DFT (r2SCAN) predicts that K2BeSiS4 (No. 70) has a bulk modulus B of 21 GPa. r2SCAN+U predicts that Ba4Fe3Cr(SO4)8 (No. 1) has a V/N of 14 Å³/atom. r2SCAN+rVV10 gives Sc2InO (No. 63) a bulk modulus B of 102 GPa. hybrid DFT (HSE06) predicts that ordered Ga0.2Al0.8As0.5P0.5 (No. 5) has a V/N of 22 Å³/atom. DFT (r2SCAN) gives MgTiPt2 (No. 225) a bulk modulus B of 171 GPa. DFT (r2SCAN) gives Ir4Zn4B (No. 139) (nonmagnetic calculation) a V/N of 13 Å³/atom. DFT (r2SCAN) predicts that In2SnO4 (No. 227) has a calculated density of 6.60 g/cm3, an energy above the convex hull of competing phases of 157 meV per atom and a cohesive energy (E_coh) of 4.34 eV/atom. DFT (r2SCAN) gives W2CoGe (No. 129) an E_f of 0.2 eV/atom.